{"compound": "amorphous phase of InGaZnO4 (270 K/ps quench)", "system": "O atom (bonded to 2 In, 1 Ga and 1 Zn; 2.75 Å from the defect) at interstitial H (charge -1; as H on metal; nearest metals Zn at 1.6 Å, Ga at 2.4 Å, Ga at 2.6 Å, Zn at 3.3 Å and Zn at 3.4 Å)", "method": "r2SCAN", "remark": "not checked against measurements; a learned potential made the glass; usually not the lowest form at this charge; includes a lasting rearrangement of the glass; without the cell's charged background, about 0.2 eV higher per unit of positive charge; with the core hole its sign may differ", "initial-state ΔBE(O 1s) vs. the O mean in the defect-free film [eV]": -0.30, "initial-state O 1s core-level binding energy shift relative to the same atom in the defect-free structure [eV]": -0.16}